When the gas-phase ion-pair formation e⁻ + BEt2Cl → BEt2⁺ + Cl⁻ + e⁻ is calculated with r2SCAN-D4//ωB97X-D3(BJ) (remark: not checked against measurements), the thermochemical threshold at 0 K is 7.64 eV.